Calculations on the etch step (*Si)2(*SiF)Si• + CH2F2(g) → (*Si)2(*SiF)SiF + CH2F(g) (the dangling bond taking F from CH2F2) on F/Si(100)-(2×1) with F-Si-Si-F dimers (1.18 nm² cell) with rev-vdW-DF2//r2SCAN+rVV10 (remark: r2SCAN+rVV10 missed its lab check on barriers; semilocal DFT tends to lower or remove radicals' barriers) yield an activation barrier (from the adsorbed state) of 0.70 eV, a transition-state energy (relative to the separated reactants) of 0.31 eV, a reverse barrier (from the adsorbed products) of 1.02 eV and an overall barrier (largest rise from any state to a later one, desorption included) of 0.70 eV.

With r2SCAN with HSE06 band edges, we obtain for a Mg atom occupying a Be lattice site in wurtzite BeO (remark: a further charge may be stable; the carriers may be the host's own) a highest stable charge of 0.00 e and a lowest stable charge of -2 e.

Calculations on the gas-phase ligand exchange Pt(MeCp)(CH3)3 + AlI3 → Pt(MeCp)(CH3)2I + Al(CH3)I2 with transition-state theory with Eckart tunneling on r2SCAN-D4//ωB97X-D3(BJ) (remark: not checked against measurements) yield a log10 of the rate constant in cm³ molecule⁻¹ s⁻¹ (100 °C, high-pressure limit) of -24.5, a log10 of the rate constant in cm³ molecule⁻¹ s⁻¹ (200 °C, high-pressure limit) of -22.9, a log10 of the rate constant in cm³ molecule⁻¹ s⁻¹ (300 °C, high-pressure limit) of -21.8 and a log10 of the rate constant in cm³ molecule⁻¹ s⁻¹ (400 °C, high-pressure limit) of -21.0.

With r2SCAN+rVV10, we obtain for an isolated slab with 6 metal-atom layers built from bulk antipolar Pbca HfO2 in the (100) orientation (indexed on a 10.0 × 5.2 × 5.0 Å cell, at -3% biaxial strain, bare) (remark: this method missed its lab check; it may have no barrier to the lower form; only metastable) a change from the bulk in the spacing between cation layers 1 and 2 (counted from the surface, mean of both faces) of 10.9 %, a change from the bulk in the spacing between cation layers 2 and 3 (counted from the surface, mean of both faces) of -0.1 % and a change from the bulk in the spacing between cation layers 3 and 4 (counted from the surface, mean of both faces) of 0.2 %.

Calculations on the gas-phase dissociative ionization e⁻ + Rh(EtCp)(C2H4) → Rh(C2H4)⁺ + EtCp + 2 e⁻ with ωB97M-V//ωB97X-D3(BJ) (remark: not checked against measurements) yield a thermochemical threshold energy at 0 K of 10.18 eV.

With DFT-r2SCAN, we obtain for GaN, layered hexagonal, buckling suppressed by constraint, Sc dopant on 50% of cation sites (clamped to the wurtzite phase's (0001) plane at +2% biaxial strain, one quasi-random Ga24Sc24N48 cell) (remark: not checked against measurements) a lattice constant a of 3.451 Å and a lattice constant c of 4.625 Å.

Calculations on SrRu2Ge2 (I4/mmm) (r2SCAN structure) with PBEsol + Boltzmann transport with a constant mean free path (remark: not checked against measurements) yield a transverse orbital magnetoresistance Δρ/ρ (averaged over three axes, with field times mean free path at 100 T nm) of 1.3 %, a transverse orbital magnetoresistance Δρ/ρ (averaged over three axes, with field times mean free path at 1000 T nm) of 37 %, a longitudinal orbital magnetoresistance Δρ/ρ (averaged over three axes, with field times mean free path at 100 T nm) of 0.18 % and a longitudinal orbital magnetoresistance Δρ/ρ (averaged over three axes, with field times mean free path at 1000 T nm) of 5.2 %.

With HISS, we obtain for one hydrogen atom at an oxygen vacancy site in a-InGaZnO4 (cooling rate of 270 K/ps) (23 sampled sites that can trap electrons, Fermi level at the conduction band minimum) (remark: a learned potential made the glass; not checked against measurements) a share of sites whose stable charge is +1 of 78 % and a share of sites whose stable charge is -1 of 22 %.

Calculations on H at a substitutional site in Ge-I (charge -3, H relaxed off the site, like an interstitial beside a vacancy, no free-carrier scattering, 1e20 defects/cm³) with PBEsol (partly with r2SCAN force constants) + T-matrix and Boltzmann transport (remark: the same calculation in r2SCAN missed its lab check on dopants that give free carriers; rough, as its electronic state depends on the k-points; the host's gap nearly or wholly closes in this functional; rough, as an atom is too loosely held to be harmonic; sensitive to a small gap between the defect's levels) yield a reduction of the lattice thermal conductivity at 300 K of 72 % and an added thermal resistivity at 300 K of 51 m K/kW.

Calculations on atomic O adsorbed on fluorinated bixbyite In2O3(111), with 10.1 F per nm² (coverage 0.56 per nm²) with rev-vdW-DF2//r2SCAN+rVV10 (remark: not checked against measurements; one of several forms of this termination; a bond of the surface opens) yield an adsorption energy (negative if bound) of -2.03 eV and an adsorption energy (against half a free O2 molecule) of 1.05 eV.

With rev-vdW-DF2, we obtain for the CHCHCHCHCO* + O* → CCHCHCHCO* + OH* step on the (0001) surface of Co (remark: this method missed its lab check) an activation barrier from the separately adsorbed reactants of 1.17 eV.

Calculations on MoBr3 adsorbed on Mo(111) with detailed balance with unit sticking on r2SCAN+rVV10//rev-vdW-DF2 (remark: the same calculation in rev-vdW-DF2 missed its lab check on binding energies; some starts fell apart, so it may be short-lived) yield a log10 of the desorption rate constant in s⁻¹ (200 °C) of -63.2, a log10 of the desorption rate constant in s⁻¹ (300 °C) of -49.0 and a log10 of the desorption rate constant in s⁻¹ (400 °C) of -39.1.